| crystal | case | theory | remark | segregation energy at the most favorable segregation site, referenced to the lowest-energy bulk Cu site (negative means segregation is favorable) [eV] |
|---|---|---|---|---|
| nitrogen at a coherent Σ3 (111)[1$\bar{1}$0] twin boundary in face-centered cubic copper | number of solute atoms per unit GB area = 1.51 nm⁻² | PBEsol | the same calculation in r2SCAN missed its lab check | -0.09 |